a BaTiO₃/K₀.₅Ag₀.₅TaO₃ heterostructure on a (001) SrTiO₃ substrate was studied in a dielectric-dependent hybrid+SOC, where its valence band offset (BaTiO₃ relative to K₀.₅Ag₀.₅TaO₃) equals 0.0613 eV, its calculated bandgap of BaTiO₃ equals 3.20 eV and its calculated bandgap of K₀.₅Ag₀.₅TaO₃ equals 3.50 eV.
Within HSE06+SOC, a GaAs₀.₅P₀.₅/Zn₀.₇₅Mg₀.₂₅S₀.₂₅Se₀.₇₅ heterostructure on a (110) Ge substrate is found to have a valence band offset (GaAs₀.₅P₀.₅ relative to Zn₀.₇₅Mg₀.₂₅S₀.₂₅Se₀.₇₅) of 1.13 eV, a calculated bandgap of GaAs₀.₅P₀.₅ of 1.64 eV and a calculated bandgap of Zn₀.₇₅Mg₀.₂₅S₀.₂₅Se₀.₇₅ of 2.71 eV.
Within a dielectric-dependent hybrid+SOC, a NaTa₀.₅Sb₀.₅O₃/PbTiO₃ heterostructure on a (001) LSAT substrate is found to have a valence band offset (NaTa₀.₅Sb₀.₅O₃ relative to PbTiO₃) of -1.94 eV, a calculated bandgap of NaTa₀.₅Sb₀.₅O₃ of 5.50 eV and a calculated bandgap of PbTiO₃ of 2.30 eV.
Within a dielectric-dependent hybrid+SOC, a NaSbO₃/BiGaO₃ heterostructure on a (001) LSAT substrate is found to have a valence band offset (NaSbO₃ relative to BiGaO₃) of -1.78 eV, a calculated bandgap of NaSbO₃ of 3.63 eV and a calculated bandgap of BiGaO₃ of 3.34 eV.
a LaAl₀.₂₅Y₀.₇₅O₃/LaScO₃ heterostructure on a (001) LaScO₃ substrate was studied in a dielectric-dependent hybrid+SOC, where its valence band offset (LaAl₀.₂₅Y₀.₇₅O₃ relative to LaScO₃) equals 0.0655 eV, its calculated bandgap of LaAl₀.₂₅Y₀.₇₅O₃ equals 6.65 eV and its calculated bandgap of LaScO₃ equals 6.17 eV.
a NaSbO₃/AgNb₀.₇₅Sb₀.₂₅O₃ heterostructure on a (001) NdGaO₃ substrate was studied in a dielectric-dependent hybrid+SOC, where its valence band offset (NaSbO₃ relative to AgNb₀.₇₅Sb₀.₂₅O₃) equals -1.53 eV, its calculated bandgap of NaSbO₃ equals 3.60 eV and its calculated bandgap of AgNb₀.₇₅Sb₀.₂₅O₃ equals 2.56 eV.
Within HSE06+SOC, In0.6875Al0.3125P/MgS on Ge(110) is found to have a valence band offset (In₀.₆₈₇₅Al₀.₃₁₂₅P relative to MgS) of 2.16 eV, a calculated bandgap of In₀.₆₈₇₅Al₀.₃₁₂₅P of 2.00 eV and a calculated bandgap of MgS of 4.53 eV.
a SrGeO₃/PbTiO₃ heterostructure on a (001) CaTiO₃ substrate was studied in a dielectric-dependent hybrid+SOC, where its valence band offset (SrGeO₃ relative to PbTiO₃) equals -1.43 eV, its calculated bandgap of SrGeO₃ equals 2.47 eV and its calculated bandgap of PbTiO₃ equals 2.16 eV.
a β-Ga₂O₃/β-Al₁.₅Ga₀.₅O₃ heterostructure on a (010) β-Al₁.₂₅Ga₀.₇₅O₃ substrate was studied in a dielectric-dependent hybrid+SOC (remark: this method failed a lab check: barrier for holes), where its valence band offset (β-Ga₂O₃ relative to β-Al₁.₅Ga₀.₅O₃) equals 0.160 eV.
an In₀.₂₅Ga₀.₇₅N/GaN heterostructure on a (10−10) GaN substrate was studied in HSE06+SOC (remark: this method failed a lab check: barrier for holes), where its valence band offset (In₀.₂₅Ga₀.₇₅N relative to GaN) equals 0.204 eV.
an In₀.₃₇₅Al₀.₆₂₅P₀.₉₃₇₅Sb₀.₀₆₂₅/ZnS₀.₄₃₇₅Te₀.₅₆₂₅ heterostructure on a (110) GaAs substrate was studied in HSE06+SOC, where its valence band offset (In₀.₃₇₅Al₀.₆₂₅P₀.₉₃₇₅Sb₀.₀₆₂₅ relative to ZnS₀.₄₃₇₅Te₀.₅₆₂₅) equals -0.161 eV, its calculated bandgap of In₀.₃₇₅Al₀.₆₂₅P₀.₉₃₇₅Sb₀.₀₆₂₅ equals 1.91 eV and its calculated bandgap of ZnS₀.₄₃₇₅Te₀.₅₆₂₅ equals 2.04 eV.
Within a dielectric-dependent hybrid+SOC, a Ca₀.₅Pb₀.₅TiO₃/YAl₀.₂₅In₀.₇₅O₃ heterostructure on a (001) LSAT substrate is found to have a valence band offset (Ca₀.₅Pb₀.₅TiO₃ relative to YAl₀.₂₅In₀.₇₅O₃) of 1.22 eV, a calculated bandgap of Ca₀.₅Pb₀.₅TiO₃ of 2.20 eV and a calculated bandgap of YAl₀.₂₅In₀.₇₅O₃ of 5.36 eV.
a Si₀.₁₂₅Ge₀.₈₇₅/GaP₀.₃₁₂₅Sb₀.₆₈₇₅ heterostructure on a (110) In₀.₂₃₂Ga₀.₇₆₈As substrate was studied in HSE06+SOC, where its valence band offset (Si₀.₁₂₅Ge₀.₈₇₅ relative to GaP₀.₃₁₂₅Sb₀.₆₈₇₅) equals -0.0269 eV, its calculated bandgap of Si₀.₁₂₅Ge₀.₈₇₅ equals 0.416 eV and its calculated bandgap of GaP₀.₃₁₂₅Sb₀.₆₈₇₅ equals 0.725 eV.
Within a dielectric-dependent hybrid+SOC, LaAl0.75Sc0.25O3/LaAlO3 on LaAlO3(001) is found to have a valence band offset (LaAl₀.₇₅Sc₀.₂₅O₃ relative to LaAlO₃) of 0.0927 eV, a calculated bandgap of LaAl₀.₇₅Sc₀.₂₅O₃ of 5.46 eV and a calculated bandgap of LaAlO₃ of 5.68 eV.
a La₀.₅Bi₀.₅Al₀.₇₅Sc₀.₂₅O₃/NaSbO₃ heterostructure on a (001) PbTiO₃ substrate was studied in a dielectric-dependent hybrid+SOC, where its valence band offset (La₀.₅Bi₀.₅Al₀.₇₅Sc₀.₂₅O₃ relative to NaSbO₃) equals 0.927 eV, its calculated bandgap of La₀.₅Bi₀.₅Al₀.₇₅Sc₀.₂₅O₃ equals 4.29 eV and its calculated bandgap of NaSbO₃ equals 3.07 eV.
Within a dielectric-dependent hybrid+SOC, a Ba₀.₅Pb₀.₅TiO₃/KTa₀.₅Sb₀.₅O₃ heterostructure on a (001) Ba₀.₅Pb₀.₅TiO₃ substrate is found to have a valence band offset (Ba₀.₅Pb₀.₅TiO₃ relative to KTa₀.₅Sb₀.₅O₃) of 1.40 eV, a calculated bandgap of Ba₀.₅Pb₀.₅TiO₃ of 2.55 eV and a calculated bandgap of KTa₀.₅Sb₀.₅O₃ of 5.14 eV.
Within a dielectric-dependent hybrid+SOC, a CaSnO₃/KNbO₃ heterostructure on a (001) K₀.₅Ag₀.₅NbO₃ substrate is found to have a valence band offset (CaSnO₃ relative to KNbO₃) of -0.793 eV, a calculated bandgap of CaSnO₃ of 4.95 eV and a calculated bandgap of KNbO₃ of 2.93 eV.
Within a dielectric-dependent hybrid+SOC, a β-In₀.₂₅Ga₁.₇₅O₃/β-AlGaO₃ heterostructure on a (−201) β-Al₀.₂₅Ga₁.₇₅O₃ substrate (remark: this method failed a lab check: barrier for holes) is found to have a valence band offset (β-In₀.₂₅Ga₁.₇₅O₃ relative to β-AlGaO₃) of 0.354 eV.
Within HSE06+SOC, Al0.625Ga0.375N/In0.0625Al0.9375N on AlN(10−10) (remark: this method failed a lab check: barrier for holes) is found to have a valence band offset (Al₀.₆₂₅Ga₀.₃₇₅N relative to In₀.₀₆₂₅Al₀.₉₃₇₅N) of 0.213 eV.
Within HSE06+SOC, a Ge/In₀.₁₂₅Ga₀.₈₇₅As heterostructure on a (110) GaAs substrate is found to have a valence band offset (Ge relative to In₀.₁₂₅Ga₀.₈₇₅As) of 0.499 eV, a calculated bandgap of Ge of 0.711 eV and a calculated bandgap of In₀.₁₂₅Ga₀.₈₇₅As of 1.11 eV.
Within HSE06+SOC, an AlN/Al₀.₆₂₅Ga₀.₃₇₅N heterostructure on a (0001) AlN substrate (remark: this method failed a lab check: barrier for holes) is found to have a valence band offset (AlN relative to Al₀.₆₂₅Ga₀.₃₇₅N) of -0.300 eV.
Within a dielectric-dependent hybrid+SOC, PbTiO3/NaSbO3 on CaTiO3(001) is found to have a valence band offset (PbTiO₃ relative to NaSbO₃) of 2.42 eV, a calculated bandgap of PbTiO₃ of 2.17 eV and a calculated bandgap of NaSbO₃ of 3.94 eV.
a β-In₀.₂₅Ga₁.₇₅O₃/β-Al₁.₂₅In₀.₂₅Ga₀.₅O₃ heterostructure on a (001) β-Al₀.₂₅In₀.₂₅Ga₁.₅O₃ substrate was studied in a dielectric-dependent hybrid+SOC (remark: this method failed a lab check: barrier for holes), where its valence band offset (β-In₀.₂₅Ga₁.₇₅O₃ relative to β-Al₁.₂₅In₀.₂₅Ga₀.₅O₃) equals 0.244 eV.
Within HSE06+SOC, In0.3125Ga0.6875As0.3125Sb0.6875/Al0.75Ga0.25As0.0625Sb0.9375 on GaSb(001) is found to have a valence band offset (In₀.₃₁₂₅Ga₀.₆₈₇₅As₀.₃₁₂₅Sb₀.₆₈₇₅ relative to Al₀.₇₅Ga₀.₂₅As₀.₀₆₂₅Sb₀.₉₃₇₅) of 0.264 eV and a calculated bandgap of Al₀.₇₅Ga₀.₂₅As₀.₀₆₂₅Sb₀.₉₃₇₅ of 1.41 eV.
Within a dielectric-dependent hybrid+SOC, SrZrO3/SrZr0.25Sn0.75O3 on SrZrO3(001) is found to have a valence band offset (SrZrO₃ relative to SrZr₀.₂₅Sn₀.₇₅O₃) of 0.0424 eV, a calculated bandgap of SrZrO₃ of 5.93 eV and a calculated bandgap of SrZr₀.₂₅Sn₀.₇₅O₃ of 5.16 eV.
a NaSbO₃/PbTiO₃ heterostructure on a (001) LaAl₀.₅Ga₀.₅O₃ substrate was studied in a dielectric-dependent hybrid+SOC, where its valence band offset (NaSbO₃ relative to PbTiO₃) equals -2.31 eV, its calculated bandgap of NaSbO₃ equals 3.76 eV and its calculated bandgap of PbTiO₃ equals 2.24 eV.
a GaAs/Zn₀.₈₁₂₅Mg₀.₁₈₇₅S₀.₁₈₇₅Se₀.₈₁₂₅ heterostructure on a (110) GaAs substrate was studied in HSE06+SOC, where its valence band offset (GaAs relative to Zn₀.₈₁₂₅Mg₀.₁₈₇₅S₀.₁₈₇₅Se₀.₈₁₂₅) equals 1.21 eV, its calculated bandgap of GaAs equals 1.30 eV and its calculated bandgap of Zn₀.₈₁₂₅Mg₀.₁₈₇₅S₀.₁₈₇₅Se₀.₈₁₂₅ equals 2.61 eV.
an In₀.₁₂₅Ga₀.₈₇₅N/In₀.₃₇₅Ga₀.₆₂₅N heterostructure on a (0001) In₀.₃₇₅Ga₀.₆₂₅N substrate was studied in HSE06+SOC (remark: this method failed a lab check: barrier for holes), where its valence band offset (In₀.₁₂₅Ga₀.₈₇₅N relative to In₀.₃₇₅Ga₀.₆₂₅N) equals -0.103 eV.
a Ca₀.₅Pb₀.₅HfO₃/CaSnO₃ heterostructure on a (001) TbScO₃ substrate was studied in a dielectric-dependent hybrid+SOC, where its valence band offset (Ca₀.₅Pb₀.₅HfO₃ relative to CaSnO₃) equals 1.81 eV, its calculated bandgap of Ca₀.₅Pb₀.₅HfO₃ equals 4.26 eV and its calculated bandgap of CaSnO₃ equals 5.01 eV.
a PbTiO₃/LaAl₀.₅Sc₀.₅O₃ heterostructure on a (001) Ca₀.₅Pb₀.₅Zr₀.₅Ge₀.₅O₃ substrate was studied in a dielectric-dependent hybrid+SOC, where its valence band offset (PbTiO₃ relative to LaAl₀.₅Sc₀.₅O₃) equals 1.14 eV, its calculated bandgap of PbTiO₃ equals 2.46 eV and its calculated bandgap of LaAl₀.₅Sc₀.₅O₃ equals 6.38 eV.
Within HSE06+SOC, GaAs/In0.5Al0.25Ga0.25P on GaAs(001) is found to have a valence band offset (GaAs relative to In₀.₅Al₀.₂₅Ga₀.₂₅P) of 0.596 eV and a calculated bandgap of GaAs of 1.30 eV.
In0.25Al0.75N/GaN on GaN(10−10) was studied in HSE06+SOC (remark: this method failed a lab check: barrier for holes), where its valence band offset (In₀.₂₅Al₀.₇₅N relative to GaN) equals -0.286 eV.